{"compound": "Y8ZnHf7N16", "space_group": "R-3m", "method": "r2SCAN meta-GGA", "volume per atom [Å3/atom]": 12.9}
{"compound": "Sc2Sb3Te", "space_group": "P4mm", "method": "r2SCAN meta-GGA", "volume per atom [Å3/atom]": 25.2}
{"compound": "AlNbO4", "space_group": "I4_1md", "method": "r2SCAN meta-GGA", "volume per atom [Å3/atom]": 10.3}
{"compound": "rock-salt CaSe", "space_group": "Fm-3m", "method": "r2SCAN+rVV10", "volume per atom [Å3/atom]": 25.8}